formula	system	functional	remark	activation barrier [eV]	reverse barrier (from the adsorbed products) [eV]	overall barrier (largest rise from any state to a later one, desorption included) [eV]
α-cristobalite SiO2(101) with single silanols (one OH per surface Si) at 4.9 per nm²	reaction O-VO(OiPr)2* → O-VHO(OiPr)* + Me2C=O (β-hydride elimination; following O-H* + VO(OiPr)3 → O-VO(OiPr)2* + iPrOH; the grafted V is bonded to one O of the surface), 1.63 nm² simulation cell	HSE06-D3(BJ)//r²SCAN+rVV10	not checked against measurements	2.02	0.35	2.47